First-principles data

At the r2SCAN level, an O atom (bonded to 1 In and 3 Zn; 3.90 Å from the defect) at an O vacancy (charge 0; the missing O was bonded to 1 Ga and 3 Zn; nearest metals Zn at 1.7 Å, Ga at 1.8 Å, Zn at 2.2 Å, Zn at 3.3 Å and Zn at 3.5 Å) in amorphous InGaZnO4 of low density (5.53 g/cm³) (remark: such values missed their lab check; a learned potential made the glass; the sign means little, as η is near 1) shows a ¹⁷O QCC (C_Q) of -3.42 MHz and an electric field gradient asymmetry parameter of 0.97. According to r2SCAN, an O atom (bonded to 4 In; 3.00 Å from the defect) at an O vacancy (charge 0; the missing O was bonded to 3 In; nearest metals In at 1.4 Å, In at 2.1 Å, In at 2.2 Å, In at 3.2 Å and In at 3.6 Å) in non-crystalline In–Ga–Zn oxide with [In]:[Ga]:[Zn] = 10:1:1 (remark: such values missed their lab check; a learned potential made the glass) has a ¹⁷O QCC (C_Q) of -1.32 MHz and an electric field gradient asymmetry parameter of 0.80. According to LAK on r2SCAN geometries, an O atom (bonded to 2 In and 1 Ga; 3.33 Å from the defect) at interstitial H (charge -1; as a hydroxyl; nearest metals Ga at 2.4 Å, In at 2.7 Å, In at 2.8 Å, In at 2.8 Å and In at 3.2 Å) in In-Ga-O in the amorphous phase (In:Ga at. ratio 2:1) (remark: such values missed their lab check; a learned potential made the glass; it may ionize in a larger cell; metals trap two of the electrons, and in HSE06 such forms are almost never as stable as charge +1) has a ¹⁷O QCC (C_Q) of 5.24 MHz. According to HSE06 on r2SCAN geometries, an O atom (bonded to 2 In and 2 Zn at 2.03 to 2.17 Å) in In-Zn-O in the amorphous phase (In:Zn at. ratio 2:1) (defect-free, quenched sample 2) (remark: such values missed their lab check; a learned potential made the glass) has a ¹⁷O QCC (C_Q) of -3.49 MHz. At the r2SCAN level, an O atom (bonded to 3 Ga; 2.59 Å from the defect) at an O vacancy (charge 0; the missing O was bonded to 2 Ga; nearest metals Ga at 1.3 Å, Ga at 1.6 Å, Ga at 3.0 Å, Ga at 3.5 Å and Ga at 3.7 Å) in amorphous Ga₂O₃ (a-Ga₂O₃) (remark: such values missed their lab check; a learned potential made the glass; includes a lasting rearrangement of the glass) shows a ¹⁷O QCC (C_Q) of 3.44 MHz and an electric field gradient asymmetry parameter of 0.24. According to HSE06 on r2SCAN geometries, an O atom (bonded to 2 In and 1 Zn; to 3 In and 1 Zn without the defect; 3.84 Å from the defect) at interstitial H (charge -1; as a hydroxyl; nearest metals Zn at 2.4 Å, Ga at 2.9 Å, In at 2.9 Å, In at 2.9 Å and In at 3.0 Å) in non-crystalline In–Ga–Zn oxide with [In]:[Ga]:[Zn] = 2:1:1 (remark: such values missed their lab check; a learned potential made the glass; it may ionize in a larger cell; metals trap two of the electrons, and in HSE06 such forms are almost never as stable as charge +1; the sign means little, as η is near 1) has a ¹⁷O QCC (C_Q) of -3.16 MHz. At the LAK on r2SCAN geometries level, an O atom (bonded to 1 In and 3 Zn at 1.95 to 2.15 Å) in In-Zn-O in the amorphous phase (In:Zn at. ratio 1:3) (defect-free, quenched sample 2) (remark: such values missed their lab check; a learned potential made the glass) shows a ¹⁷O QCC (C_Q) of 2.71 MHz. At the r2SCAN level, an O atom (bonded to 2 Ga and 1 Zn; 3.24 Å from the defect) at an O vacancy (charge +2; the missing O was bonded to 2 Ga and 1 Zn; nearest metals Zn at 2.7 Å, Ga at 2.7 Å, Ga at 3.1 Å, Zn at 3.7 Å and Ga at 3.8 Å) in Ga-Zn-O in the amorphous phase (Ga:Zn at. ratio 1:1) (remark: such values missed their lab check; a learned potential made the glass) shows a ¹⁷O QCC (C_Q) of 6.82 MHz and an electric field gradient asymmetry parameter of 0.43. According to HSE06 on r2SCAN geometries, an O atom (bonded to 2 In and 1 Zn; to 2 In and 2 Zn without the defect; 3.56 Å from the defect) at an O vacancy holding two H (charge +2; as one H on metal and a hydroxyl; the missing O was bonded to 3 In and 1 Zn; nearest metals In at 2.0 Å, Zn at 2.1 Å, In at 2.3 Å, In at 2.7 Å and Ga at 3.1 Å) in amorphous In-Ga-Zn oxide (In:Ga:Zn = 4:2:3) (remark: such values missed their lab check; a learned potential made the glass) has a ¹⁷O QCC (C_Q) of 6.12 MHz. According to LAK on r2SCAN geometries, an O atom (bonded to 1 In, 1 Ga and 2 Zn; 2.59 Å from the defect) at interstitial H (charge +1; as a hydroxyl; nearest metals Zn at 2.5 Å, Zn at 2.5 Å, Zn at 2.5 Å, In at 2.6 Å and Zn at 3.1 Å) in non-crystalline In–Ga–Zn oxide with [In]:[Ga]:[Zn] = 1:3:6 (remark: such values missed their lab check; a learned potential made the glass) has a ¹⁷O QCC (C_Q) of -3.21 MHz. According to r2SCAN, an O atom (bonded to 2 In and 1 Ga; 3.49 Å from the defect) at an O vacancy (charge +2; the missing O was bonded to 1 In and 3 Zn; nearest metals In at 2.1 Å, Zn at 2.3 Å, Zn at 2.5 Å, Zn at 2.8 Å and Ga at 3.4 Å) in non-crystalline In–Ga–Zn oxide with [In]:[Ga]:[Zn] = 1:1:2 (remark: such values missed their lab check; a learned potential made the glass) has a ¹⁷O QCC (C_Q) of 5.90 MHz and an electric field gradient asymmetry parameter of 0.44. At the r2SCAN level, an O atom (bonded to 1 In and 2 Ga; 2.73 Å from the defect) at an O vacancy holding one H (charge -1; as H on metal; the missing O was bonded to 2 In and 2 Ga; nearest metals Ga at 2.0 Å, In at 2.2 Å, In at 2.4 Å, Ga at 2.5 Å and Ga at 3.3 Å) in In-Ga-O in the amorphous phase (In:Ga at. ratio 3:1) (remark: such values missed their lab check; a learned potential made the glass; it may ionize in a larger cell; metals trap two of the electrons, and in HSE06 such forms are almost never as stable as charge +1; includes a lasting rearrangement of the glass) shows a ¹⁷O QCC (C_Q) of 3.97 MHz and an electric field gradient asymmetry parameter of 0.42.